Relaxed structures from a DFT study of the reaction SiH3Cl* → SiH3* + Cl* on Si-terminated TaSi2(10-12) precovered with 3.9 N(CH3)2 per nm²

They can include metastable forms and reference structures, such as a clean host or a free molecule. Learned potentials proposed many of the starting structures, and made any amorphous part.

A slab (C12H36N6Si60Ta27), relaxed in rev-vdW-DF2 with the first 45 atoms held:
141
Lattice="14.3049 0 0 -4.6427 10.6756 0 0 0 25" pbc="T T F"
Si 10.787 1.638 6
Si 6.519 2.264 6.038
Si -0.298 5.197 6
Si 9.74 5.822 6.038
Si 2.923 8.755 6
Si -1.344 9.381 6.038
Si 13.721 0.529 6.488
Si 2.636 4.087 6.488
Si 5.857 7.646 6.488
Ta 8.317 0.564 6.88
Si 4.068 1.101 6.86
Ta 11.538 4.123 6.88
Si 7.289 4.66 6.86
Ta 0.454 7.681 6.88
Si 10.509 8.218 6.86
Ta 0.257 3.004 7.31
Ta 3.478 6.563 7.31
Ta 6.698 10.121 7.31
Ta 1.67 0.107 7.74
Ta 4.891 3.665 7.74
Ta 8.112 7.224 7.74
Si 9.069 3.049 7.759
Si -2.015 6.607 7.759
Si 1.205 10.166 7.759
Si 12.182 1.921 8.132
Si 1.098 5.48 8.132
Si 4.319 9.038 8.132
Si 6.761 2.045 8.581
Si 2.493 2.671 8.62
Si 9.981 5.604 8.581
Si 5.714 6.229 8.62
Si -1.103 9.162 8.581
Si 8.935 9.788 8.62
Si 9.695 0.936 9.069
Si -1.389 4.494 9.069
Si 1.831 8.053 9.069
Si 0.042 1.508 9.442
Si 3.263 5.067 9.442
Si 6.483 8.625 9.442
Ta 4.291 0.971 9.461
Ta 7.512 4.53 9.461
Ta 10.733 8.088 9.461
Ta 10.536 3.411 9.891
Ta -0.548 6.97 9.891
Ta 2.672 10.528 9.891
Ta 11.956 0.526 10.289
Si 5.048 3.436 10.317
Ta 0.878 4.081 10.302
Si 8.261 6.998 10.302
Ta 4.083 7.638 10.28
Si -2.803 10.566 10.331
Si 8.18 2.314 10.694
Si 11.39 5.872 10.71
Si 0.305 9.443 10.703
Si 12.776 3.092 11.183
Si 5.902 6.024 11.227
Si 1.682 6.648 11.161
Si 9.132 9.592 11.217
Si 4.929 10.195 11.162
Si 2.667 2.44 11.306
Si 8.887 4.921 11.746
Si -2.201 8.496 11.735
Si 5.636 1.342 11.789
Ta 0.264 1.404 11.994
Ta 3.485 4.984 12
Ta 6.728 8.531 12.02
Si 2.543 8.961 12.117
Si 10.36 1.912 12.198
Si -0.758 5.481 12.183
Ta 6.53 3.805 12.388
Ta 9.726 7.383 12.369
Ta 3.352 0.219 12.454
Ta 7.938 0.836 12.775
Si 12.17 0.37 12.89
Si 1.048 3.975 12.912
Ta 11.153 4.397 12.865
Si 4.37 7.467 12.897
Ta 0.073 7.974 12.858
Si 4.168 2.794 13.186
Si 7.294 6.24 13.197
Si -3.818 9.814 13.211
Si 8.757 3.202 13.57
Si -2.351 6.793 13.565
Si 1.164 10.227 13.594
Si 12.985 2.662 13.8
Si 1.992 6.397 13.776
Si 5.105 9.917 13.827
N 3.636 1.669 14.546
H 1.524 1.963 14.587
N 9.876 3.924 14.841
N -1.223 7.518 14.825
H 9.081 5.89 15.037
H -1.964 9.498 15.024
H 5.69 1.584 15.166
H 10.589 1.951 15.223
H -0.529 5.553 15.154
H 7.142 8.413 15.236
H 12.94 0.15 15.307
C 2.365 1.834 15.271
H 3.518 4.426 15.28
N -0.829 2.182 15.444
N 2.468 6.234 15.469
N 5.465 9.656 15.522
C 4.68 1.551 15.594
C 9.435 5.065 15.665
C -0.805 6.435 15.739
C -1.632 8.664 15.655
C 10.333 2.868 15.771
H 4.535 5.798 15.764
H 2.177 0.928 15.876
H 0.286 3.924 15.87
C 3.529 5.339 15.888
H 1.736 8.174 15.883
H 2.416 2.698 15.956
C 6.464 8.74 16.038
H 8.553 0.26 16.124
H 4.561 0.604 16.146
C 13.196 0.907 16.064
H 3.475 7.956 16.174
H 4.578 2.39 16.307
H 11.218 3.219 16.322
H 10.292 5.429 16.259
H 0.058 6.749 16.341
C 2.489 7.461 16.254
H -2.455 8.381 16.339
H -0.767 8.999 16.253
C -0.322 3.164 16.385
H 8.624 4.762 16.353
H -1.637 6.167 16.419
H 9.53 2.633 16.493
H 5.999 7.835 16.482
H -0.225 0.54 16.624
C 4.703 10.315 16.568
H 12.349 0.962 16.781
H 7.068 9.225 16.828
H -1.121 3.688 16.951
H 3.406 5.064 16.953
H 0.326 2.668 17.129
H 9.999 0.283 17.19
H 4.229 9.58 17.247
H 2.294 7.248 17.323
